Crystal & System & Functional & Remark & Energy of mixing from WSTe and MoSTe as such sheets [meV/atom] \\
\hline
MoW3S4Te4 & 2D sheet & PET-MAD-S 1.6 (machine-learned potential) & doubtful: the cell and its end members may not have kept one structure & 2.961 \\
MoWS2Te2 & 2D sheet & PBEsol & doubtful: it includes the strain energy of another functional's geometry & -2.544 \\
Mo2WS3Te3 & 2D sheet & Stillinger-Weber (force field) & doubtful: the cell and its end members may not have kept one structure & -0.006 \\